DFT results

formula; space group; case; functional; remark; conduction band minimum below the vacuum level [eV]; lab value
CsCNS; -; (100) film, about 8 Å thick, with Te for the outermost S; HSE06@PBE; -; 1.4; -
chalcopyrite CuAlS2; I-42d; (110) surface, 9.4 Å film; DFT (LDA); -; 4.3; -
BP; P63/mmc; 2D slab, 2L; HSEsol; -; 4.8; -
InGa5Te6; Cm; sheet, 1 layer; hybrid DFT (HSE06); -; 3.3; -
A-type Y2O3(0001) surface; -; 5.8 Å slab; optB88-vdW; -; 2.5; Y2O3 (Ia-3): electron affinity = 1.84 eV
BiBaO2Br(100) surface; I4mm; 4.1 Å slab; hybrid DFT (HSE06); -; 2.5; -
stishovite (SiO2); P42/mnm; (100) surface, 10.6 Å film; HSE06@PBE; -; 3.5; SiO2 (amorphous): electron affinity = 0.9 eV (300 K, approximate)
α-PbO2-type TiO2(100) surface; -; 6.8 Å slab; DFT (r2SCAN); -; 5.2; TiO2 (phase not stated): electron affinity = 4.1 eV
BiSbSeTe2; R3m; 2D slab, thickness 1 layer; PBE+D3(BJ); doubtful; 4.4; -
InTe; P-6m2; 2D slab, 3L; DFT-PBEsol; -; 4.2; -
Ga2SeS; R3m; 2D slab, 3L; r2SCAN+rVV10; doubtful; 3.7; -
CaSrH4(100) surface; Pmn21; 7.5 Å slab; PBE0@PBE; -; 0.5; -
A-La2O3(0001) surface; -; 6.0 Å slab; DFT-PBE; -; 1.7; La2O3 (P-3m1): electron affinity = 1.9 eV
MgTe(001) surface; Fm-3m; 11.9 Å slab; DFT (r2SCAN); -; 4.0; -
h-MgO(10-10) surface; -; 15.2 Å slab; hybrid DFT (HSE06); -; 1.9; MgO (Fm-3m): electron affinity = 1 eV
RuOsAs4(110) surface; P2/m; 5.3 Å slab; hybrid DFT (HSE06); -; 4.3; -
GaInS2; P3m1; 2D slab, 2L; HSE06@PBE; -; 4.4; -
cinnabar-type HgTe(10-10) surface; -; 17.8 Å slab; WC; -; 3.9; HgTe (F-43m): electron affinity = 5.5 eV
cubic GaSb(110) surface; -; 8.8 Å slab; DFT (LDA); -; 4.1; electron affinity = 4.06 eV (single crystal, (110) face, photoelectric threshold minus gap)
Zn2MgO3(100) surface; C2; 9.7 Å slab; DFT-PBE; -; 3.8; -
AlSb; -; (110) film, about 9 Å thick; DFT-PBEsol; -; 4.2; -
ZnMg2Cl6; -; 2D slab; DFT-PBE; -; 3.0; -
Zr2N2ClBr; R3m; sheet, 3 layers; DFT (r2SCAN); doubtful; 5.3; -
Ga2TeS; -; sheet; DFT-PBEsol; doubtful; 4.7; -